Simulation summary

compound	symmetry	system	theory	density of states within about 0.2 eV of the Fermi energy [states/eV per atom]	E(ε) − E(0) [meV atom⁻¹]	σ (uniaxial, tension positive) [GPa]
SrGaAl2Si	#164	-1% axial strain in the [1-100] direction	r²SCAN	0.282	0.351	-0.555